Simulation summary

formula & case & theory & remark & mean energy of the majority-spin V d level in the conduction band (above the valence band edge) [eV] & bottom of the majority-spin V d level in the conduction band (above the valence band edge) [eV] & top of the majority-spin V d level in the conduction band (above the valence band edge) [eV] & filling of the majority-spin V d level in the conduction band [%] & share on V of the majority-spin V d level in the conduction band [%] \\
\hline
c-Si (Fd-3m) at a substitutional V doping level of 3.9×10²⁰ cm⁻³ (atomic fraction 0.781%) & periodic array of neutral dopants, at the undoped r2SCAN lattice, no spin-orbit coupling & TASK on r2SCAN geometries & not checked against measurements; its carriers are neither clearly free nor bound; the valence band edge is ill-defined & 1.40 & 1.13 & 1.70 & 0.0 & 48 \\